Calculated properties

According to r2SCAN meta-GGA, B at the Σ3 (112)[1-10] symmetric tilt grain boundary in fcc Rh (one solute atom per 0.71 nm²) (remark: this method missed its lab check) has a segregation energy from an interstitial site in bulk Rh (negative if bound) (most stable site) of -1.08 eV.